Computed values

With DFT (r2SCAN), we obtain for the lead osmium oxide PbOsO3 [P-1, no. 2] a heat of formation of -1.08 eV per atom.